Simulation summary

amorphous SiO₂ surface bearing 4.1 OH groups per nm², (benzene)(1,3-cyclohexadiene)ruthenium adsorbed on a full inhibitor layer of acetic acid (bound by AcOH + OH* → C2H3O2* + H2O; 3.4 per nm²), less one molecule per cell,, 1.45 nm² supercell by transition-state theory on optB88-vdW//r²SCAN+rVV10 (remark: not checked against measurements; one patch of a glass that a learned potential made; the slab has a lower form; with estimated vibrations) → Arrhenius parameter E_a of molecular desorption at 250 °C 0.82 eV, log10 of the molecular desorption rate constant in s⁻¹ at 150 °C 8.2, log10 of the molecular desorption rate constant in s⁻¹ at 250 °C 10.0, log10 of the molecular desorption rate constant in s⁻¹ at 350 °C 11.3
a-Si₃N₄ with 4.3 NH₂/nm² and 4.3 NH/nm², tetrakis(ethylmethylamido)hafnium adsorbed on a full inhibitor layer of acetic acid (bound by AcOH + NH2* → C2H3O2* + NH3; 4.3 per nm²), less one molecule per cell,, 1.16 nm² supercell by transition-state theory on ωB97M-V//r²SCAN+rVV10 (remark: not checked against measurements; crowded by its periodic images; one patch of a glass that a learned potential made; the slab has a lower form; with estimated vibrations) → Arrhenius parameter E_a of molecular desorption at 250 °C 1.27 eV, log10 of the molecular desorption rate constant in s⁻¹ at 150 °C 7.1, log10 of the molecular desorption rate constant in s⁻¹ at 250 °C 10.0, log10 of the molecular desorption rate constant in s⁻¹ at 350 °C 12.0
amorphous Al₂O₃ with no terminating surface groups, MoF6 adsorbed, 1.11 nm² supercell by transition-state theory on rev-vdW-DF2//r²SCAN+rVV10 (remark: this method missed its lab check on desorption; one patch of a glass that a learned potential made; the adsorbed molecule has a nearly broken bond) → Arrhenius parameter E_a of molecular desorption at 250 °C 2.05 eV, log10 of the molecular desorption rate constant in s⁻¹ at 150 °C -6.4, log10 of the molecular desorption rate constant in s⁻¹ at 250 °C -1.8, log10 of the molecular desorption rate constant in s⁻¹ at 350 °C 1.4, log10 of the molecular desorption rate constant in s⁻¹ at 450 °C 3.6
bare Ru(0001), triisobutylaluminium adsorbed, 1.57 nm² cell by transition-state theory on optB88-vdW//r²SCAN+rVV10 (remark: not checked against measurements) → Arrhenius parameter E_a of molecular desorption at 250 °C 2.67 eV, log10 of the molecular desorption rate constant in s⁻¹ at 150 °C -11.6, log10 of the molecular desorption rate constant in s⁻¹ at 250 °C -5.5, log10 of the molecular desorption rate constant in s⁻¹ at 350 °C -1.4, log10 of the molecular desorption rate constant in s⁻¹ at 450 °C 1.6
clean W(110), (cyclopentadienyl)tris(dimethylamido)hafnium adsorbed on a full inhibitor layer of trimethoxy(propyl)silane (bound by Si(nPr)(OMe)3 → SiC5H13O2* + CH2O* + ½ H2; 2.0 per nm²), less one molecule per cell,, 1.48 nm² supercell by transition-state theory on r²SCAN+rVV10 (remark: not checked against measurements; the reference layer relaxed to a lower form; with estimated vibrations) → Arrhenius parameter E_a of molecular desorption at 250 °C 1.93 eV, log10 of the attempt frequency for molecular desorption in s⁻¹ at 250 °C 24.0, log10 of the molecular desorption rate constant in s⁻¹ at 150 °C 1.0, log10 of the molecular desorption rate constant in s⁻¹ at 250 °C 5.4, log10 of the molecular desorption rate constant in s⁻¹ at 350 °C 8.4
a-HfO₂ with 6.7 F/nm², aniline adsorbed, 1.19 nm² supercell by transition-state theory on HSE06-D3(BJ)//r²SCAN+rVV10 (remark: not checked against measurements; includes a rearrangement of the surface; one patch of a glass that a learned potential made; the slab has a lower form) → Arrhenius parameter E_a of molecular desorption at 250 °C 1.49 eV, log10 of the molecular desorption rate constant in s⁻¹ at 150 °C -0.3, log10 of the molecular desorption rate constant in s⁻¹ at 250 °C 3.1, log10 of the molecular desorption rate constant in s⁻¹ at 350 °C 5.4, log10 of the molecular desorption rate constant in s⁻¹ at 450 °C 7.1